{"compound": "ordered In₀.₂Ga₀.₆Al₀.₂Sb", "space_group": "Cm", "system": "+1.5% uniaxial strain along [1-100]", "method": "DFT-PBEsol", "cell volume per atom [Å³ per atom]": 30}
{"compound": "CrSb₂Ti₆", "space_group": "Amm2", "system": "+1% uniaxial strain along [001]", "method": "DFT-PBEsol", "cell volume per atom [Å³ per atom]": 17}